{"compound": "hexagonal Ge2Sb2Te5", "method": "rev-vdW-DF2", "cell volume per atom [Å³ per atom]": 30.4}